{"formula": "melt-quenched amorphous InGaZnO₄ (quench rate 270 K/ps)", "case": "Zn atom (neighbours O at 1.90, 2.03 and 2.09 Å; H at 1.60 Å; nearest metal Zn at 2.60 Å; 1.6 Å from the defect) at an O vacancy holding one H (charge -1; as H on metal; the missing O was bonded to 1 In, 1 Ga and 2 Zn; nearest metals Zn at 1.8 Å, In at 2.0 Å, Ga at 2.2 Å, Zn at 2.3 Å and In at 3.4 Å)", "xc": "HSE06 on r²SCAN geometries", "remark": "such values missed their lab check; a learned potential made the glass; it may ionize in a larger cell; metals trap two of the electrons, and in HSE06 such forms are almost never as stable as charge +1; includes a lasting rearrangement of the glass; the sign means little, as η is near 1", "⁶⁷Zn C_Q [MHz]": -35.7, "η (EFG)": 0.89}